Calculated properties

formula, space group, system, theory, result
Ba2LuPO6, "Fm-3m, No. 225", +1.6% (001) biaxial strain, HSE06, "calculated smallest direct gap 6.109 eV; energy relative to the unstrained cell 6.127 meV/atom; mean in-plane stress, positive in tension 4.752 GPa"
Ca3SnF2, Cmcm, +1.6% biaxial strain in the (001) plane, HSE06, calculated smallest direct gap 1.566 eV
calcium mercury iodide CaHgI2, "R-3m, No. 166", +3% (11-20) biaxial strain, r2SCAN0, calculated smallest direct gap 5.232 eV
magnesium actinium oxide MgAc2O4, "I4/mmm, No. 139", -, DD-RSH-CAM, calculated smallest direct gap 5.270 eV